Simulation summary

We ran hybrid DFT (HSE06) on a (100) slab of Nb₆NiCu (I4/mmm, tetragonal) (11.6 Å thick) and found that its vacuum work function is 4.3 eV.
When Sn incorporated on the In sublattice (Sn_In) (site 2 of 2) in ordered In₀.₇₅Al₀.₂₅N (Pmm2, orthorhombic) (1 of 12 replaced) is calculated with DFT (r2SCAN), the lattice parameter along the a axis is 3.404 angstrom, the lattice parameter b is 6.874 angstrom, the cell parameter along the c axis is 4.850 angstrom, the ⟨d_NN⟩ (dopant site, 4-fold coordination) is 2.092 angstrom and the change in cell volume per atom is 0.406 %.
When P incorporated on the Ge sublattice (P_Ge) (site 5 of 5) in Sn₆CGe₅ (P1, triclinic) (1 of 10 replaced) is calculated with MACE-MPA-0 (machine-learned potential), the substitution energy is -0.1 eV.
We ran DFT (r2SCAN) on AcZn₂PN₄ (I4̄2m, tetragonal) and found that its lattice parameter along the a axis is 5.306 angstrom and its cell parameter along the c axis is 7.093 angstrom.
When a neutral Sc vacancy (V_Sc) (site 1 of 2) in ordered Sc₀.₅Al₀.₅N (R3m, rhombohedral) (pure-element reservoirs, 32-atom supercell) is calculated with SevenNet-l3i5 (machine-learned potential), the formation enthalpy is 8.9 eV.
When a (001) slab of KHg₂AlS₄ (I222, orthorhombic) (12.7 Å thick) is calculated with HSEsol+SOC, the valence band maximum below the vacuum level is 6.7 eV.
When CsNiI₃ (P6₃/mmc, hexagonal) is calculated with MS-PBEl (remark: not the ground state), the highest spin magnetic moment among all atomic sites is 1.437 μB.
When a (100) slab of Rb₂MgCl₂Br₂ (I4/mmm, tetragonal) (12.5 Å thick) is calculated with HSEsol, the computed electronic band gap is 4.8 eV.